## BiYO2Te in P21/m, #11
PBEsol results
Y-site bond length averaged over the 4 nearest neighbours: 2.229 Å